{"formula": "BaFe2OS2", "sg": "Pmmn", "xc": "r2SCAN", "highest phonon frequency ω_max [1/cm]": 657, "arithmetic mean of the phonon frequencies [1/cm]": 218, "Debye temperature from the mean phonon frequency [K]": 418, "largest gap in the vibrational density of states (VDOS) [1/cm]": 141, "ZPE [meV per atom]": 40.5, "specific heat capacity at constant volume cV (T = 298 K) [J/(g K)]": 0.406}
{"formula": "InGeIrO6", "sg": "P-31c", "xc": "r2SCAN", "remark": "may be too low, without LO-TO splitting", "highest phonon frequency ω_max [1/cm]": 721}
{"formula": "Ba5Sm8Mn4O21", "sg": "I4/m", "xc": "r2SCAN+U", "highest phonon frequency ω_max [1/cm]": 599, "highest zone-centre LO frequency [1/cm]": 589, "arithmetic mean of the phonon frequencies [1/cm]": 259, "Debye temperature from the mean phonon frequency [K]": 498, "largest gap in the vibrational density of states (VDOS) [1/cm]": 0, "ZPE [meV per atom]": 48.3}
{"formula": "MgPd2Sn", "sg": "Fm-3m", "xc": "r2SCAN", "highest phonon frequency ω_max [1/cm]": 256, "arithmetic mean of the phonon frequencies [1/cm]": 135, "Debye temperature from the mean phonon frequency [K]": 260, "largest gap in the vibrational density of states (VDOS) [1/cm]": 83, "ZPE [meV per atom]": 25.2, "specific heat capacity at constant volume cV (T = 298 K) [J/(g K)]": 0.268}
{"formula": "GaSnON", "sg": "Pca21", "xc": "r2SCAN+rVV10", "highest phonon frequency ω_max [1/cm]": 702, "highest zone-centre LO frequency [1/cm]": 702, "arithmetic mean of the phonon frequencies [1/cm]": 342, "Debye temperature from the mean phonon frequency [K]": 657, "largest gap in the vibrational density of states (VDOS) [1/cm]": 102, "ZPE [meV per atom]": 63.7}
{"formula": "Fe3Co3Si2", "sg": "R3m", "xc": "r2SCAN", "highest phonon frequency ω_max [1/cm]": 373, "arithmetic mean of the phonon frequencies [1/cm]": 259, "Debye temperature from the mean phonon frequency [K]": 497, "largest gap in the vibrational density of states (VDOS) [1/cm]": 18, "ZPE [meV per atom]": 48.2, "specific heat capacity at constant volume cV (T = 298 K) [J/(g K)]": 0.435}
{"formula": "Rb2(N3)I", "sg": "P4/mbm", "xc": "r2SCAN+rVV10", "highest phonon frequency ω_max [1/cm]": 2129, "highest zone-centre LO frequency [1/cm]": 2129, "arithmetic mean of the phonon frequencies [1/cm]": 342, "Debye temperature from the mean phonon frequency [K]": 657, "largest gap in the vibrational density of states (VDOS) [1/cm]": 741, "ZPE [meV per atom]": 63.7}
{"formula": "spinel Cu2GeO4", "xc": "r2SCAN", "highest phonon frequency ω_max [1/cm]": 784, "arithmetic mean of the phonon frequencies [1/cm]": 368, "Debye temperature from the mean phonon frequency [K]": 705, "largest gap in the vibrational density of states (VDOS) [1/cm]": 103, "ZPE [meV per atom]": 68.4, "specific heat capacity at constant volume cV (T = 298 K) [J/(g K)]": 0.499}
{"formula": "ordered CdTe0.5Se0.5", "sg": "P-4m2", "xc": "r2SCAN+rVV10", "highest phonon frequency ω_max [1/cm]": 191, "highest zone-centre LO frequency [1/cm]": 191, "arithmetic mean of the phonon frequencies [1/cm]": 112, "Debye temperature from the mean phonon frequency [K]": 214, "largest gap in the vibrational density of states (VDOS) [1/cm]": 0, "ZPE [meV per atom]": 20.8, "measured": "CdTe0.5Se0.5 (alloy, wurtzite, P63mc): zone-centre LO phonon 194 cm⁻¹ (single crystal, 300 K, CdSe-like mode, average of A1 and E1, far-infrared reflectivity)"}
{"formula": "Cd2OS", "sg": "I-42d", "xc": "r2SCAN", "highest phonon frequency ω_max [1/cm]": 447, "highest zone-centre LO frequency [1/cm]": 447, "arithmetic mean of the phonon frequencies [1/cm]": 213, "Debye temperature from the mean phonon frequency [K]": 408, "largest gap in the vibrational density of states (VDOS) [1/cm]": 87, "ZPE [meV per atom]": 39.6}
{"formula": "lanthanum silver oxysulfide", "sg": "P4/nmm", "xc": "r2SCAN", "highest phonon frequency ω_max [1/cm]": 539, "highest zone-centre LO frequency [1/cm]": 539, "arithmetic mean of the phonon frequencies [1/cm]": 193, "Debye temperature from the mean phonon frequency [K]": 371, "largest gap in the vibrational density of states (VDOS) [1/cm]": 13, "ZPE [meV per atom]": 36.0}
{"formula": "phosphorus nitride imide", "sg": "P212121", "xc": "r2SCAN", "highest phonon frequency ω_max [1/cm]": 3445, "highest zone-centre LO frequency [1/cm]": 3445, "arithmetic mean of the phonon frequencies [1/cm]": 899, "Debye temperature from the mean phonon frequency [K]": 1724, "largest gap in the vibrational density of states (VDOS) [1/cm]": 2013, "ZPE [meV per atom]": 167.1}